Computed values

* amorphous GaZnO_x (Ga/Zn = 1/1), O atom (bonded to 3 Ga; 3.10 Å from the defect) at an O vacancy (charge +2; the missing O was bonded to 2 Ga and 1 Zn; nearest metals Zn at 2.7 Å, Ga at 2.7 Å, Ga at 3.1 Å, Zn at 3.7 Å and Ga at 3.8 Å): LAK on r²SCAN geometries (remark: such values missed their lab check; a learned potential made the glass; the sign means little, as η is near 1) quadrupole coupling C_Q of ¹⁷O -6.18 MHz
* In2O3 with an amorphous structure, O atom (bonded to 3 In; 2.81 Å from the defect) at interstitial H (charge -1; as H on metal; nearest metals In at 1.9 Å, In at 2.0 Å, In at 2.8 Å, In at 2.8 Å and In at 3.3 Å): r2SCAN (remark: not checked against measurements; a learned potential made the glass; usually not the lowest form at this charge; without the cell's charged background, about 0.2 eV higher per unit of positive charge; with the core hole its sign may differ) initial-state O 1s binding-energy shift (relative to its element's mean in the defect-free film) -0.40 eV, initial-state O 1s binding-energy shift (relative to the same atom without the defect) 0.13 eV
* Al2 Cu1 (space group I4/mcm), randomly located oxygen interstitial defects (O_i), 11.9 defects per 100 lattice sites: PBEsol (remark: a cell changed shape, which a film might not allow) density 4.51 g/cm³, volume change from the perfect crystal with as many sites (uncertain by 0.5 points or more) 4.6 %
* isolated neutral Ga–Sr diatomic system, lowest-energy state found, zero impact parameter, as a function of c.m. collision energy: scalar-relativistic r²SCAN (remark: not checked against measurements) distance of closest approach (at 1000 eV) 0.610 Å, distance of closest approach (at 3000 eV) 0.4257 Å
* Al(CH3)* on Al/Ir-terminated IrAl(110), surface cell area 1.02 nm²: RPBE//rev-vdW-DF2 (remark: not checked against measurements; the surface itself rearranges; a forced packing, past saturation) mean formation energy per adsorbate (10.8 per nm², against Al(s), CH4(g) and H2(g)) 0.54 eV
* CCHCHC(CC)CC(ads) → CCHCHCCC(ads) + C2(ads) on Ru(10-11): optB88-vdW//rev-vdW-DF2 (remark: not checked against measurements) reaction energy (each species adsorbed separately) -0.30 eV
* La,Gd-codoped polar orthorhombic (Pca2_1) Hf0.5Zr0.5O2 with La on 3.12% and Gd on 3.12% of the cation sites and compensating vacancies on 1.56% of the O sites, cell and ions relaxed to zero stress, single Hf15Zr15LaGdO63 SQS cell: HSE06 (remark: not checked against measurements) Hill bulk modulus 202 GPa, Hill shear modulus 104 GPa
* amorphous InGaZnO4 (cooled at 270 K/ps), O atom (neighbours Ga at 1.91 Å (which has 4 O), Zn at 1.97 Å (4 O), Zn at 2.05 Å (5 O), In at 2.63 Å (6 O); 1.75 Å from the defect) at an O vacancy (charge +2; the missing O was bonded to 1 In, 1 Ga and 1 Zn; nearest metals Ga at 1.7 Å, Zn at 2.4 Å, In at 2.9 Å, Zn at 3.1 Å and In at 3.6 Å): LAK on r²SCAN geometries (remark: such values missed their lab check; a learned potential made the glass; the structure isn't a minimum in HSE06) quadrupole coupling C_Q of ¹⁷O -4.88 MHz, field-gradient asymmetry η 0.65
* O1 Zn1, Ti substitutional on Zn (TiZn), charge state +2, free-carrier scattering neglected, defect concentration 1 × 10²⁰ cm⁻³, directionally averaged: PBEsol (partly with r²SCAN force constants) + T-matrix and Boltzmann transport (remark: the same calculation in r2SCAN missed its lab check on dopants that give free carriers; the defect's scattering is probably a little low) lattice thermal conductivity at 300 K (with only the defect's force-constant change) 36.0 W/(m K)
* free-standing HfO2 slab (parent phase: polar orthorhombic Pca21, orientation: (101), cation layers: 8), polarization along c, HF adsorbed on both sides, 3 per side per 36 Å² surface cell: one-shot HSE06 on r²SCAN+rVV10 orbitals and geometries (remark: not checked against measurements) energy of the crystal that it was cut from relative to the bulk monoclinic (P21/c) phase 71.9 meV per cation
* MeSH adsorbed on amorphous SiO2 with 4.1 F per nm², coverage 0.69 per nm², intact: r²SCAN+rVV10 (remark: not checked against measurements; one small patch, and a learned potential made the glass; the surface is metastable, as it has a lower form) adsorption energy (negative if bound) -0.37 eV
* Si3N4/Si(001), interstitial H (charge +1; 8.3 Å into the Si from the interface; nearest its centre are H at 0.0 Å, Si at 1.6 Å and Si at 1.6 Å) in a stack: PBEsol on HSE06 geometries (remark: atoms' shifts narrowly missed their lab check; one small model of the interface) initial-state Si 2p binding-energy shift caused by the defect (mean over 2 atoms 1.6 Å from the defect's centre) 0.88 eV, initial-state Si 2p binding-energy shift caused by the defect (one atom 2.9 Å from the defect's centre) 0.33 eV, initial-state Si 2p binding-energy shift caused by the defect (one atom 3.0 Å from the defect's centre) 0.33 eV, initial-state Si 2p binding-energy shift caused by the defect (one atom 3.1 Å from the defect's centre) 0.34 eV, initial-state Si 2p binding-energy shift caused by the defect (mean over 3 atoms 3.2 Å from the defect's centre) 0.35 eV, initial-state Si 2p binding-energy shift caused by the defect (mean over 3 atoms 3.7 Å from the defect's centre) 0.30 eV
* free-standing rock-salt (Fm-3m) MgO(210) slab with 16 cation layers, 2×1 slab, coverage of 2 HF per 39 Å² on each face: PBEsol on r²SCAN+rVV10 geometries (remark: not checked against measurements) surface energy (mean of both faces, relative to the crystal and free HF at 0 K) -0.31 J/m², energy relative to the bulk rock salt (Fm-3m) phase and free HF at 0 K -47.1 meV per cation, energy change from the bare film (per HF taken up, negative if favorable) -2.515 eV
* β-Ga2O3 (space group C2/m), Li on Ga's site, tetrahedral Ga site, charge -2, no free-carrier scattering, 1e20 defects/cm³: HSE06 (partly with r²SCAN force constants) + T-matrix and Boltzmann transport (remark: the same calculation in r2SCAN missed its lab check on dopants that give free carriers; the defect's scattering is probably a little low; the change in the bonds probably reaches beyond the atoms calculated; the longest shear waves are probably too slow) mean phonon-defect scattering rate (1 THz) 0.37 ns⁻¹
* Pt2Al (space group Pnma), r2SCAN structure, axes b < a < c: HSE06 + Boltzmann transport with a constant mean free path (remark: not checked against measurements) transverse orbital magnetoresistance Δρ/ρ (averaged over three axes, with field times mean free path at 100 T nm) 1.4 %, transverse orbital magnetoresistance Δρ/ρ (averaged over three axes, with field times mean free path at 1000 T nm) 43 %, longitudinal orbital magnetoresistance Δρ/ρ (averaged over three axes, with field times mean free path at 100 T nm) 0.79 %, longitudinal orbital magnetoresistance Δρ/ρ (averaged over three axes, with field times mean free path at 1000 T nm) 21 %
* reaction of adsorbed NH3 with adsorbed I to form adsorbed NH2 and adsorbed HI on the Si-terminated (112) surface of MoSi2 in the tetragonal structure: rev-vdW-DF2 N-H distance in the transition state (breaking bond) 2.56 Å, H-I distance in the transition state (forming bond) 1.64 Å, magnitude of the transition state's imaginary frequency (rigid slab) 215 cm-1, net Bader charge on the adsorbate in the transition state -0.76 e, zero-point correction to the forward barrier -0.21 eV